- hydroxylated (-111) face of monoclinic-phase HfO$_{2}$ bearing 2.3 terminal and 2.3 bridging OH groups per square nanometer, surface Hf atom (bonded to 6 O, and to Cl of the adsorbate; 1.5 Å below the adsorbate-free surface's top heavy atom) beside intact adsorbed GeCl4, θ = 0.76 nm⁻²: HSE06 ΔSCF on r2SCAN+rVV10 geometries (remark: its lab check passed, but had no case like this; at best metastable, as a reacted form is lower; less sure for a transition metal in a compound) Hf 4f7/2 chemical shift referenced to the substrate's own Hf 4f7/2 line 0.33 eV